DFT results

[DFT-r2SCAN] Y4Mg3Ag in P4/mmm: reflectivity at 450 nm = 49 %, reflectivity at 550 nm = 52 %, reflectivity at 633 nm = 54 %, reflectivity at 650 nm = 54 %
[DFT-r2SCAN] Ba-Sr-Pd compound Ba2Sr2Pd in P4/mmm, no. 123: reflectivity at 450 nm = 32 %, reflectivity at 550 nm = 56 %, reflectivity at 633 nm = 67 %, reflectivity at 650 nm = 65 %
[DFT-r2SCAN] Co-Ga compound Co5Ga3 in Cmmm, no. 65: reflectivity at 450 nm = 45 %, reflectivity at 550 nm = 49 %, reflectivity at 633 nm = 56 %, reflectivity at 650 nm = 58 %
[DFT-r2SCAN] Y-Co-Ni compound Y3Co2Ni in P4/mmm, no. 123: reflectivity at 450 nm = 46 %, reflectivity at 550 nm = 47 %, reflectivity at 633 nm = 49 %, reflectivity at 650 nm = 48 %
[r2SCAN+U] lanthanum copper nickel oxide LaCu3Ni4O12 in Im-3, no. 204: reflectivity at 450 nm = 27 %, reflectivity at 550 nm = 25 %, reflectivity at 633 nm = 35 %, reflectivity at 650 nm = 34 %
[DFT-r2SCAN] Y-Sc-Pd compound YSc3Pd4 in P4/mmm, no. 123: reflectivity at 450 nm = 26 %, reflectivity at 550 nm = 43 %, reflectivity at 633 nm = 60 %, reflectivity at 650 nm = 62 %
[DFT-r2SCAN] Ca-Cu-Ga compound Ca12Cu6Ga in Im-3, no. 204: reflectivity at 450 nm = 53 %, reflectivity at 550 nm = 64 %, reflectivity at 633 nm = 60 %, reflectivity at 650 nm = 60 %
[DFT-r2SCAN] Pd3Pt2Cu4 in C2/m: reflectivity at 450 nm = 60 %, reflectivity at 550 nm = 64 %, reflectivity at 633 nm = 67 %, reflectivity at 650 nm = 67 %
[DFT-r2SCAN] Ti-W compound Ti3W in Fm-3m, no. 225: reflectivity at 450 nm = 47 %, reflectivity at 550 nm = 46 %, reflectivity at 633 nm = 47 %, reflectivity at 650 nm = 48 %
[DFT-r2SCAN] Ti-Ni-Au-Zn compound TiNiAuZn in F-43m, no. 216: reflectivity at 450 nm = 54 %, reflectivity at 550 nm = 49 %, reflectivity at 633 nm = 52 %, reflectivity at 650 nm = 51 %
[DFT-r2SCAN] Sr3Pd4Al4 in Immm: reflectivity at 450 nm = 48 %, reflectivity at 550 nm = 49 %, reflectivity at 633 nm = 59 %, reflectivity at 650 nm = 60 %
[DFT-r2SCAN] Sr2IrSn6 in Amm2: reflectivity at 450 nm = 45 %, reflectivity at 550 nm = 49 %, reflectivity at 633 nm = 54 %, reflectivity at 650 nm = 55 %
[DFT-r2SCAN] strontium nickel copper arsenide Sr3Ni2Cu2As4 in P-3m1, no. 164: reflectivity at 450 nm = 33 %, reflectivity at 550 nm = 34 %, reflectivity at 633 nm = 27 %, reflectivity at 650 nm = 28 %
[DFT-r2SCAN] Sr-Hf-Pt compound SrHfPt2 in P4/mmm, no. 123: reflectivity at 450 nm = 38 %, reflectivity at 550 nm = 52 %, reflectivity at 633 nm = 56 %, reflectivity at 650 nm = 56 %
[DFT-r2SCAN] Hf-Ru-Ga compound HfRu4Ga3 in Pmmm, no. 47: reflectivity at 450 nm = 44 %, reflectivity at 550 nm = 41 %, reflectivity at 633 nm = 36 %, reflectivity at 650 nm = 35 %
[DFT-r2SCAN] rhodium palladium antimonide Rh3PdSb2 in Pmc21, no. 26: reflectivity at 450 nm = 48 %, reflectivity at 550 nm = 52 %, reflectivity at 633 nm = 55 %, reflectivity at 650 nm = 56 %